{"compound": "aluminum zirconium nitride AlZr₃N₂", "space_group": "P6₃/mmc", "system": "(101̄1) facet", "method": "r²SCAN", "surface formation energy [J/m2]": 1.83}